First-principles data

Crystal & Space group & Case & Functional & Remark & Density of electronic states g(E) within roughly 0.4 eV on either side of the Fermi level [states/eV per atom] \\
\hline
TiCuAl & I4mm & neutral Ti vacancy, 27-atom cell & PBEsol & - & 0.733 \\
monoclinic NbTi2Mo2S10 & Cm & - & r2SCAN+D3(BJ)-ATM & - & 0.469 \\
alpha-Ti & P63/mmc & gallium on a lattice site (GaTi), Ga doping level: 5.56% & r2SCAN-L & - & 1.203 \\
monoclinic Si6C5Ge & Pm & neutral vacancy on the silicon sublattice (VSi) (site 1 of 6), 24-site supercell & LDA & doubtful: the average over energy may be far from the value at the Fermi level itself, and can even change the other way & 0.075 \\
Ca3Cu2 & P4/mbm & Na substituting for Ca (6-fold site), 1 in 18 & HSE06 & - & 0.547 \\
tetragonal Nb5Mo & P4/mmm & manganese substitutional on niobium (MnNb) (site 1 of 3), site fraction 1/20 & vdW-DF-cx & - & 1.117 \\
triclinic Pd4Au2Ag & P1 & neutral hydrogen in an interstitial position (H_i), 28-site supercell & r²SCAN & - & 0.850 \\
orthorhombic IrIn2O6 & Pnnm & neutral vacancy on the oxygen sublattice (VO) (next to 1 Ir), 36-site supercell & HISS & doubtful: the run may have ended in a false, metastable or unconverged electronic or spin state & 0.187 \\